First-principles data

At the PET-OMat-S (machine-learned potential) level, a (100)-oriented surface of SrAgGe3 in I4mm, No. 107 (4.5 Å film) shows a γ_surf of 0.50 J/m².

According to N12, Ca5Ir2Bi in Fmmm, No. 69 has a D(E) averaged from about 0.4 eV below to about 0.4 eV above E_F of 0.468 states/eV per atom.

At the WC level, Sr2Ca6IrPd in Fm-3m shows a D(E) averaged from about 0.4 eV below to about 0.4 eV above E_F of 0.727 states/eV per atom.

According to PBEsol, HfGeO4 in P4/nbm (remark: doubtful: the cell and its end members may not have kept one structure) has an enthalpy of mixing ΔH_mix from the Pbcn end members GeO2 and HfO2 of -9.609 meV/atom.

According to r2SCAN, Ba2Sc2Au2Te5Se in Pm has an average volume per atom of 30.6 Å3/atom.

According to r2SCAN, a (11-20)-oriented surface of TiVC in R3m, No. 160 (7.5 Å film) has a mean nearest-neighbor separation of 2.004 Å, a film thickness (nucleus to nucleus) of 6.056 Å and a shortest nearest-neighbor distance of 1.925 Å.

At the LDA level, a (010)-oriented surface of ZrNiGe in Pnma, No. 62 (7.7 Å film) shows a D(E) averaged from about 0.2 eV below to about 0.2 eV above E_F of 0.893 states/eV per atom.

At the LDA level, the (100) surface of TiGeO4 in C2/m (9.3 Å film) shows an E_vac − E_CBM of 4.36 eV.

According to HSE03, a (11-20)-oriented surface of MgPb2S2Se in P3m1, No. 156 (8.1 Å film) has a valence band maximum below the vacuum level of 5.31 eV.

According to HSE06, Ge2SiC in Pm, No. 6 has a D(E) averaged from about 0.4 eV below to about 0.4 eV above E_F of 0.041 states/eV per atom.

According to HSE06, Sn substituting for Zr in ZrTa2NbN4 in P4mm (1 in 4) (remark: doubtful: the cell isn't fully relaxed) has a D(E) averaged from about 0.4 eV below to about 0.4 eV above E_F of 0.290 states/eV per atom.

According to evGW@r²SCAN, a B-on-C substitution (B_C) in BaZnCO3F2 in P63/m, No. 176 (25% B) has a calculated widest band gap in the vicinity of the Fermi level of 4.874 eV and a calculated energy of the lowest unoccupied state relative to the highest occupied state of 2.598 eV.